Computed values

1. rhombohedral LuCr2AlO6 [R3, rhombohedral]: r2SCAN (remark: doubtful) me* 1.94 m_0
2. orthorhombic CsRbAgBi [Amm2, orthorhombic]: r2SCAN me* 0.21 m_0
3. monoclinic Mg2Zn4Se4TeS [Cm, monoclinic]: M06-SX me* 0.16 m_0
4. triclinic ordered RbTe0.5Se0.5S2 [P1, triclinic], uniaxial [001] strain of -1.2%: HSE06 me* 0.91 m_0